Q: What does HSE06 give for Ga substituting for Mg (site 2 of 2) in Mg2ZnWO6 (space group R3) (1 in 8)?
A: The calculated maximum gap around the Fermi energy is 3.694 eV, the calculated gap between the highest occupied and lowest unoccupied levels is 0.371 eV, the net μ_spin per cell is 1 Bohr magnetons and the maximum site-projected spin moment is 0.166 Bohr magnetons.

Q: What does rev-vdW-DF2 give for the orthorhombic TiWB₂ (010) surface (space group Pmc2₁, no. 26) (13.4 Å thick film)?
A: The calculated bandgap is 0.00 eV.

Q: What does PBEsol give for the hexagonal Mn₅Rh (101̄0) surface (space group P6̄2m, no. 189) (15.1 Å thick film)?
A: The mean nearest-neighbor separation is 2.380 angstrom, the extent of the slab's atomic coordinates along the surface normal is 13.53 angstrom and the minimum atomic pair distance r_min is 2.199 angstrom.

Q: What does r2SCAN give for the neutral Sb vacancy (VSb) (next to 4 Al) in rhombohedral ordered Ga₀.₅Al₀.₅Sb (space group R3m, no. 160) (cell size N_atoms = 32)?
A: The mean outward displacement of first-shell atoms from the defect site is -0.208 angstrom and the maximum host-atom displacement is 0.652 angstrom.